Calculations on the reaction Ru(PhEt)(Et-chd·H)* + H2 → RuH(PhEt)(Et-chd·H)* + H* (with that H on an atom that held the fragment) on methylated amorphous SiO2 (a model of SiOCH), with 2.8 Si-CH3 and 1.4 OH per nm², carrying the product of O-H* + Ru(PhEt)(Et-chd) → O-Ru(PhEt)(Et-chd·H)* (1.45 nm² cell) with rev-vdW-DF2//r²SCAN+rVV10 (remark: not checked against measurements; a product has no bond to the surface, and might desorb; one patch of a glass that a learned potential made; other bonds change too; the slab may have a lower form) yield an energy change of reaction from isolated reactants to adsorbed products of -0.62 eV.
With r²SCAN+rVV10//rev-vdW-DF2, we obtain for the loss of one H atom from adsorbed AlH2Cl to the Mo(110) surface, leaving AlHCl* and H* (remark: this method puts whole depositions too far uphill) a ΔE of reaction with adsorbates at infinite separation of -0.28 eV.